r²SCAN run on monoclinic barium neodymium niobate (space group C2/m, #12) finished: average Bader charge of Ba = 1.58 e, average Bader charge of Nd = 2.17 e, average Bader charge of Nb = 2.87 e, average Bader charge of O = -1.37 e
r2SCAN+rVV10 run on rhombohedral K2PmInCl6 (potassium promethium indium chloride) (space group R3, #146) finished: hole effective mass mh* in the (001) plane = 1.9 mₑ, m*h,∥c = 2.4 mₑ